r²SCAN+rVV10 predicts that one H2 molecule in amorphous SiO2 (at one cell's bottleneck, in a ring of 7 Si and 7 O atoms, centred 2.27 Å from the nearest atom of the undisturbed glass, closest contact H to O 2.11 Å, at the transition state) (remark: a learned potential made the glass) has a molecular Bader charge of 0.00 e, an internuclear distance of the molecule's bond of 0.737 Å, a maximum host-atom displacement of 0.18 Å and a ΔE_strain of the amorphous host of 0.09 eV.